Computed values

## amorphous InGaZnO4, Zn atom (neighbours O at 1.89, 1.94, 1.95 and 1.99 Å; nearest metal Zn at 2.90 Å; 2.52 Å from the defect) at interstitial H (charge +1; as a hydroxyl; nearest metals In at 2.4 Å, Zn at 2.5 Å, Zn at 2.6 Å, In at 2.6 Å and Ga at 2.7 Å)
r2SCAN results
remark: such values missed their lab check; a learned potential made the glass; the sign means little, as η is near 1
⁶⁷Zn quadrupolar coupling constant C_Q: -16.9 MHz
EFG asymmetry parameter η: 0.91